DFT results

cubic PrH2 (111)/cubic Lu2O3 (110) by r²SCAN+rVV10 → shortest nearest-neighbour distance across the interface 2.11 angstrom, interface dipole potential 1.14 eV